First-principles data

compound; method; remark; terrace site-to-site jump frequency per path at 25 °C [s⁻¹]; terrace site-to-site jump frequency per path at 100 °C [s⁻¹]; terrace site-to-site jump frequency per path at 250 °C [s⁻¹]; terrace site-to-site jump frequency per path at 400 °C [s⁻¹]
single Ir adatom at an A step (with a square microfacet) of Au(111); transition-state theory on r2SCAN+rVV10; "this method missed its lab check on barriers; the adatom is metastable, as it's lower once it enters or rearranges the surface; the prefactor is assumed, and may be tenfold off"; 2e+09; 8.7e+09; 4.7e+10; 1.2e+11